Calculated properties

HSE06 on r2SCAN geometries predicts that an O atom (bonded to 2 Ga and 2 Zn; 3.07 Å from the defect) at interstitial H (charge -1; as H on metal; nearest metals Zn at 1.6 Å, Zn at 1.7 Å, Zn at 2.7 Å, Zn at 3.0 Å and Zn at 3.0 Å) in amorphous oxide with a metal composition of In:Ga:Zn = 1:3:6 (remark: such values missed their lab check; a learned potential made the glass; usually not the lowest form at this charge; the sign means little, as η is near 1) has a ¹⁷O QCC (C_Q) of 2.32 MHz.
r2SCAN predicts that an O atom (bonded to 2 Ga and 1 Zn; 3.62 Å from the defect) at an O vacancy (charge +2; the missing O was bonded to 2 Ga and 1 Zn; nearest metals Ga at 2.5 Å, Ga at 2.9 Å, Zn at 3.0 Å, Ga at 3.6 Å and In at 3.8 Å) in amorphous InGaZnO4 of low density (4.75 g/cm³) (remark: such values missed their lab check; a learned potential made the glass) has a ¹⁷O QCC (C_Q) of 4.74 MHz and an EFG tensor asymmetry of 0.63.
r2SCAN predicts that an O atom (bonded to 1 In, 1 Ga and 1 Zn; 3.53 Å from the defect) at an O vacancy (charge 0; the missing O was bonded to 2 In and 2 Zn; nearest metals Zn at 1.7 Å, In at 1.8 Å, In at 2.5 Å, Zn at 2.6 Å and Zn at 3.5 Å) in amorphous oxide with a metal composition of In:Ga:Zn = 1:1:2 (remark: such values missed their lab check; a learned potential made the glass) has a ¹⁷O QCC (C_Q) of 5.06 MHz and an EFG tensor asymmetry of 0.77.
LAK on r2SCAN geometries gives an O atom (bonded to 2 In and 2 Zn; 2.99 Å from the defect) at an O vacancy (charge +2; the missing O was bonded to 3 In and 1 Zn; nearest metals Zn at 2.1 Å, In at 2.2 Å, In at 2.5 Å, In at 2.7 Å and Zn at 3.4 Å) in In-Zn-O in the amorphous phase (In:Zn at. ratio 1:1) (remark: such values missed their lab check; a learned potential made the glass) a ¹⁷O QCC (C_Q) of 1.26 MHz.
LAK on r2SCAN geometries predicts that an O atom (bonded to 3 In; 2.52 Å from the defect) at an O vacancy holding one H (charge +1; as H on metal; the missing O was bonded to 4 In; nearest metals In at 1.8 Å, In at 2.6 Å, In at 2.6 Å, In at 3.6 Å and In at 3.6 Å) in amorphous In2O3 (remark: such values missed their lab check; a learned potential made the glass; includes a lasting rearrangement of the glass) has a ¹⁷O QCC (C_Q) of 3.27 MHz.
r2SCAN with semicore states predicts that an O atom (bonded to 2 In and 1 Zn at 2.06 to 2.14 Å) in amorphous oxide with a metal composition of In:Ga:Zn = 4:2:3 (defect-free, melt-quenched sample 2) (remark: such values missed their lab check; a learned potential made the glass) has a ¹⁷O QCC (C_Q) of 4.68 MHz.
HSE06 on r2SCAN geometries gives an O atom (bonded to 1 In and 2 Ga; 2.54 Å from the defect) at an O vacancy holding one H (charge -1; as H on metal; the missing O was bonded to 1 In and 2 Ga; nearest metals Ga at 1.5 Å, Ga at 1.7 Å, In at 2.7 Å, Zn at 3.1 Å and In at 3.5 Å) in amorphous In-Ga-Zn oxide (In:Ga:Zn = 1:3:2) (remark: such values missed their lab check; a learned potential made the glass; metals trap two of the electrons, and in HSE06 such forms are almost never as stable as charge +1) a ¹⁷O QCC (C_Q) of 5.19 MHz.
HSE06 on r2SCAN geometries gives an O atom (bonded to 3 Ga at 1.86 to 1.92 Å) in Ga₂O₃ in the amorphous state (defect-free, melt-quenched sample 4) (remark: such values missed their lab check; a learned potential made the glass) a ¹⁷O QCC (C_Q) of 6.40 MHz.
LAK on r2SCAN geometries gives an O atom (bonded to 3 In; 3.69 Å from the defect) at interstitial H (charge -1; as H on metal; nearest metals Ga at 1.9 Å, In at 2.0 Å, Zn at 2.5 Å, In at 3.0 Å and In at 3.1 Å) in amorphous oxide with a metal composition of In:Ga:Zn = 2:1:1 (remark: such values missed their lab check; a learned potential made the glass; usually not the lowest form at this charge) a ¹⁷O QCC (C_Q) of 4.40 MHz.
r2SCAN gives an O atom (bonded to 2 In, 1 Ga and 1 Zn; 3.44 Å from the defect) at an O vacancy holding two H (charge 0; as two H on metals; the missing O was bonded to 2 In and 2 Zn; nearest metals In at 2.2 Å, In at 2.2 Å, Zn at 2.6 Å, Zn at 3.1 Å and In at 3.7 Å) in amorphous oxide with a metal composition of In:Ga:Zn = 2:1:2 (remark: such values missed their lab check; a learned potential made the glass) a ¹⁷O QCC (C_Q) of 1.04 MHz and an EFG tensor asymmetry of 0.60.
r2SCAN predicts that an O atom (bonded to 2 Ga and 1 Zn; 3.64 Å from the defect) at interstitial H (charge +1; as a hydroxyl; nearest metals Ga at 2.4 Å, Ga at 2.4 Å, Zn at 2.4 Å, Ga at 2.7 Å and Zn at 2.8 Å) in amorphous oxide with a metal composition of In:Ga:Zn = 1:2:1 (remark: such values missed their lab check; a learned potential made the glass) has a ¹⁷O QCC (C_Q) of 6.03 MHz and an EFG tensor asymmetry of 0.45.
r2SCAN gives an O atom (bonded to 3 In and 1 Zn; 2.60 Å from the defect) at an O vacancy holding two H (charge +2; as one H on metal and a hydroxyl; the missing O was bonded to 3 In and 1 Zn; nearest metals Zn at 1.9 Å, In at 2.1 Å, In at 2.2 Å, In at 2.4 Å and In at 3.6 Å) in amorphous oxide with a metal composition of In:Ga:Zn = 4:1:1 (remark: such values missed their lab check; a learned potential made the glass) a ¹⁷O QCC (C_Q) of 4.40 MHz and an EFG tensor asymmetry of 0.45.
HSE06 on r2SCAN geometries predicts that an O atom (neighbours Ga at 1.85 Å (which has 4 O), Zn at 2.03 Å (4 O), In at 2.12 Å (5 O); 3.22 Å from the defect) at an O vacancy (charge 0; the missing O was bonded to 3 In; nearest metals In at 1.3 Å, In at 2.2 Å, In at 3.0 Å, Zn at 3.3 Å and In at 3.3 Å) in amorphous oxide with a metal composition of In:Ga:Zn = 5:1:6 (remark: such values missed their lab check; a learned potential made the glass; includes a lasting rearrangement of the glass) has a ¹⁷O QCC (C_Q) of 5.81 MHz and an EFG tensor asymmetry of 0.13.
r2SCAN with semicore states predicts that an O atom (bonded to 1 In and 3 Zn at 1.94 to 2.22 Å) in In-Zn-O in the amorphous phase (In:Zn at. ratio 1:2) (defect-free, melt-quenched sample 2) (remark: such values missed their lab check; a learned potential made the glass) has a ¹⁷O QCC (C_Q) of 1.80 MHz.